Computed values

Formula; Symmetry; Case; Theory; Remark; Result; lab value
Sr2CaO3; P-3m1; (10-10) surface, 6.1 Å film; DFT (r2SCAN); -; γ_surf 1.61 J/m2; -
CsLiCl2; P4/nmm; -; MS2; doubtful: it includes the strain energy of another functional's geometry; E_form -2.05 eV atom⁻¹; -
CuInS2 (copper indium sulfide); R3m; (11-20)-oriented surface, 7.8 Å film; DFT (PBEsol); -; electron affinity χ 4.54 eV; CuInS2 (chalcopyrite, I-42d): electron affinity = 4.04 eV
La3CoBi; R-3m; -; DFT (PBEsol); -; D(E) averaged from about 0.4 eV below to about 0.4 eV above EF 0.893 states/eV per atom; -